First-principles data

- tetragonal IrCuAl6 (No. 123): rSCAN density of electronic states g(E) within roughly 0.2 eV on either side of the Fermi level 0.346 states/eV per atom
- HfZn (P4/nmm): r²SCAN+rVV10 density of electronic states g(E) within roughly 0.2 eV on either side of the Fermi level 0.608 states/eV per atom, average electron speed at the Fermi level 3.804 10⁵ m/s